We ran HSE06 on ordered Mg0.25Hg0.25Zn0.5Te in P-4m2, tetragonal (-0.75% uniaxial strain parallel to [100]) and found that its computed bandgap energy is 1.43 eV. We ran PBEsol on wurtzite AlSb (biaxial ε∥ = +0.75%, (0001) plane) (remark: doubtful) and found that its average high-frequency dielectric constant is 11.83 and its directionally averaged long-wavelength refractive index is 3.440. Experiment gives unstrained AlSb (F-43m) an electronic permittivity of 10 (300 K) and a refractive index of 3.1 (at 10000 nm, 300 K, transmission and reflectance).